[TASK on r2SCAN+rVV10 geometries] Ta-substituted 2H-WS2 (P63/mmc, 3.12% of W replaced, N_Ta = 5.7×10²⁰ cm⁻³), bulk layered crystal, periodic array of neutral dopants, at the undoped r2SCAN+rVV10 lattice, no spin-orbit coupling (remark: not checked against measurements): band velocity at the Fermi surface normalized to the undoped band's (corrected for the dopant array's band folding) = 0.99, spectral weight of the unfolded band at the Fermi surface = 82 %, projection of the band onto Ta atoms at the Fermi surface = 5.5 %, Fermi-surface band character from the original atom on the dopant site, before substitution = 2.1 %
[r2SCAN+rVV10] WSe2(bottom)/MoSe2(middle)/WSe2(top) trilayer in AbA BaB AbA registry, sites lettered from the bottom, anions in capitals, strained to a common lattice (remark: not checked against measurements): vertical distance between the adjacent surface atomic planes of layers 1 and 2, counted from the bottom = 3.261 Å, vertical distance between the adjacent surface atomic planes of layers 2 and 3, counted from the bottom = 3.261 Å
[B3LYP-D4/C-PCM] second intermediate in the aqueous cleavage of the Si-N bond of Si(NH2)3-NH2 (a cluster model of silicon nitride) by acid hydrolysis with H3O⁺, 3 further explicit waters, etchant at 1 mol/L, associative path; at this point: adduct: distance between the central Si and the leaving N = 1.975 Å, Si–O distance to the incoming group = 1.662 Å, entering group–reaction centre–leaving group bond angle = 87 degrees
[DFT (r2SCAN)] a-In-Ga-O (cation ratio In:Ga = 1:1), Ga atom (bonded to 5 O; 3.95 Å from the defect) at interstitial H (charge +1; as a hydroxyl; nearest metals In at 2.7 Å, In at 2.7 Å, In at 2.7 Å, Ga at 3.0 Å and In at 3.3 Å) (remark: such values missed their lab check; a learned potential made the glass): ⁷¹Ga NMR quadrupolar coupling parameter C_Q = 9.7 MHz, electric-field-gradient (EFG) asymmetry η = 0.82
[r2SCAN+rVV10] single Sb atom on freestanding 1H-MoTe2 monolayer with an Te divacancy formed by removing the top and bottom Te atoms of one column (remark: this method missed its lab check): −ΔE_ads at the most stable site, relative to the free atom = 3.18 eV, saddle-point energy for permeation relative to the free atom = -2.94 eV, E_f at the lowest-energy site (μ_Sb = bulk Sb) = -0.39 eV, E_f of the penetration transition state (μ_Sb = bulk Sb) = -0.15 eV, energy of the most strongly bound site measured from the adatom state on the pristine sheet = -2.77 eV, transition-state energy for passing through the sheet, relative to an adatom on the pristine sheet = -2.53 eV
[r2SCAN+rVV10//rev-vdW-DF2] CH3CNCH3 adsorbed on Al/Ir-terminated IrAl(110) (remark: the same calculation in rev-vdW-DF2 missed its lab check): energy of formation from CH4(g), NH3(g) and H2(g) = 2.26 eV
[DFT (r2SCAN)] Al diffusion along the Σ3(111)[1-10] symmetric tilt GB in fcc Cu (remark: this method missed its lab check): relative energy of substitutional Al, referenced to the most stable Al state there = 0.00 eV, substitutional aluminum–copper vacancy pair energy relative to the most stable aluminum state there = 1.12 eV
[rev-vdW-DF2] CH3CH2CH(a) → CH3CH2C(a) + H(a) on TiN(100)-N/Ti (remark: not checked against measurements): reaction energy with each species adsorbed separately = 0.79 eV
[DFT-PBEsol] phosphorus at the symmetric [1-10] tilt boundary Σ3 (112) of fcc iridium, 1.38 solute atoms per nm² (remark: the same calculation in r2SCAN missed its lab check): most negative segregation energy among the sites, from the most stable site in bulk Ir (negative = attractive) = -1.23 eV
[ωB97M-V/SMD//B3LYP-D4] Zr–O bond cleavage in ZrF3-OZr(OH)3 (a cluster model of ZrO2) by HF2⁻ in aqueous solution, 3 further explicit waters, etchant at 1 mol/L, a path on which the metal first binds the new group (remark: this method missed its lab check; the metal has fewer neighbors than in many solids, so may react far more easily than its film; the metal may hold too few waters; ωB97M-V's barriers on metals are below measured ones; forms with a further bridge, which can be much lower, were left out): Gibbs free energy barrier at 25 °C (largest rise from the reactants or any preceding minimum) = 49.9 kJ mol⁻¹, per-bond log10 TST rate (rate in s⁻¹) for 1 M etchant at T = 25 °C = 4.1
[DFT (r2SCAN)] zincblende Si0.5Ge0.5, boron interstitial (B_i), an ordered alloy, charge -1, Cs symmetry, local vibrational mode: the 3rd highest of 5 found about its light atoms (remark: the defect has a further local mode, which wasn't calculated; may depend on the cell's size and k-points): harmonic vibrational frequency = 517 cm-1, harmonic wavenumber ν̃ after ¹¹B → ¹⁰B isotope substitution of the defect boron atom = 538 cm-1, harmonic LVM frequency ω with one ³⁰Si instead of ²⁸Si at a distance of 2.06 Å from the defect B atom = 516 cm-1
[r2SCAN+rVV10] clean Si(001)-2×1, reaction C (second layer) + Si (top layer) → C (top layer) + Si (second layer) (direct exchange between the top two layers; the two bonded atoms swap places directly, with no adatom or vacancy to help), 2.36 nm² cell (remark: not checked against measurements; a bare dimer is flat rather than buckled in some state): reaction energy (negative = exothermic) = -0.56 eV, reaction energy to the product, at the best site found = -0.65 eV
[PW6B95-D3(BJ)//ωB97X-D3(BJ)] gas-phase oxidative addition of H2O to IrCl(CO)3 to form IrH(OH)Cl(CO)3 (remark: the same calculation in ωB97M-V missed its lab check on transition metals' reaction enthalpies): ΔH_rxn at 298 K = 65.6 kJ mol⁻¹
[DFT-PBEsol] TiO2 (rutile phase, 8-f.u. supercell, 1 Ti replaced with Te), stress-free, space group Cm, the ideal rutile cell's axes a ≤ b (remark: the same calculation in r2SCAN+rVV10 missed its lab check; functionals disagree on whether it's polar; the cell is polar, so this may be a frozen ferroelectric's response; the gap is narrow, which makes responses unsure; undoped rutile TiO2 comes out much too soft): soft-mode dielectric strength normalised to the sum over all polar phonons (E ∥ a) = 0.27, soft-mode share of the b-axis lattice permittivity = 0.27, ratio of the soft-mode dielectric strength to the ionic permittivity along c = 0.42
[DFT (r2SCAN)] amorphous 1:1:2 indium-gallium-zinc oxide, In atom (bonded to 5 O; to 6 O without the defect; 2.34 Å from the defect) at an O vacancy (charge 0; the missing O was bonded to 2 In and 2 Zn; nearest metals Zn at 1.7 Å, In at 1.7 Å, In at 2.3 Å, Zn at 3.0 Å and Ga at 3.5 Å) (remark: not checked against measurements; a learned potential made the glass; the structure isn't a minimum in HSE06; with the core hole its sign may differ): initial-state ΔBE(In 1s) vs. the In mean in the defect-free film = 0.74 eV, In 1s binding energy shift without final-state effects, relative to the same atom in the absence of the defect = 0.35 eV
[hybrid DFT (HSE06)] regular Si-Si bonding site near the interface of Si(001) with Si4O5N2, 1.0 Å into the Si from interface 1, total charge 0, reaction: among the atoms of Si-Si + HCl, a step that breaks Si-Si and Cl-H and forms Si-H, Si-Cl and Si-H (remark: one path at one site in one model; a more direct path may be much lower; not checked against measurements): ETS relative to neutral site + HCl(g) = 1.24 eV
[HSE06 on r2SCAN geometries] amorphous 2:1:2 indium-gallium-zinc oxide, Zn atom (bonded to 4 O; 3.40 Å from the defect) at an O vacancy holding one H (charge +1; as H on metal; the missing O was bonded to 3 In and 1 Zn; nearest metals Zn at 1.8 Å, In at 2.2 Å, In at 2.4 Å, In at 2.6 Å and In at 3.2 Å) (remark: such values missed their lab check; a learned potential made the glass): zinc-67 quadrupolar coupling C_Q = 38.4 MHz
[B3LYP-D4/C-PCM] aqueous cleavage of the Ti-O bond of Ti(OH)3-OSi(OH)3 (a cluster model of a silicate of Ti) by acid hydrolysis with H3O⁺, 3 further explicit waters, etchant at 1 mol/L, hydrolysis (remark: this method missed its lab check; the metal has fewer neighbors than in many solids, so may react far more easily than its film; the metal may hold too few waters; ωB97M-V's barriers on metals are below measured ones; forms with a further bridge, which can be much lower, were left out): Gibbs free energy increase at 25 °C between the two points that define the ωB97M-V barrier = 35.8 kJ mol⁻¹
[BEEF-vdW on rescaled rev-vdW-DF2 geometries] substitutional Nb at the Ti site 1.0 Å below the Si-terminated C54-TiSi2(111) surface, axes a < b < c (remark: the same calculation in rev-vdW-DF2 missed its lab check on pure metals; the clean surface is partly reconstructed; reference state: run without spin, though it may be magnetic): segregation energy E_seg with respect to the same type of site at a depth of 4.7 Å (negative if this site is favoured) = 0.17 eV
[r2SCAN+rVV10] HF adsorbed on bare rutile TiO2(110), coverage 0.87 per nm², reacted: split into F (on Ti) and H (on O), 1 F-H bond opened: shortest bond from adsorbate F to surface Ti = 1.78 Å, shortest bond from adsorbate H to surface O = 0.97 Å
[rev-vdW-DF2] CH3CH2CH2(a) → CH3CHCH2(a) + H(a) on NiSi(111)-Ni/Si (remark: not checked against measurements): reaction energy with each species adsorbed separately = -0.20 eV
[transition-state theory on r2SCAN+rVV10] borophosphosilicate glass with three B and two P to 14 Si (modelled as Si28B6P4O75), reaction Si-O + H2O → Si-OH + H-O of one molecule with one Si-O bond, at one 1.61 Å bond picked as typical, with the attacked Si bonded to 4 O, and the leaving O to 2 Si at an angle of 144° to the bond (remark: not checked against measurements; the glass is a bond-switching model; other bonds change too; may be several orders of magnitude too high; includes the molecule's move from another atom, where it may react more easily; no tunnelling or back reaction): log10 of the rate constant in s⁻¹ from the pre-reaction complex at 25 °C = -20.7
[detailed balance with unit sticking on r2SCAN+rVV10//rev-vdW-DF2] NiI2 adsorbed on Ni(111) (remark: the same calculation in rev-vdW-DF2 missed its lab check on binding energies): log10 k_des(200 °C) in s⁻¹ = -26.6, log10 k_des(300 °C) in s⁻¹ = -19.0, log10 k_des(400 °C) in s⁻¹ = -13.6
[r2SCAN with HSE06 band edges] cubic cerium dioxide, sodium interstitial (Na_i), in the growth that favours it most, with chemical potentials relative to the elements of -0.8 eV for Na (remark: a lower state may be missing; not checked against measurements): E_form at the VBM (q = +1) = -1.42 eV, formation energy with the Fermi level at midgap = 0.39 eV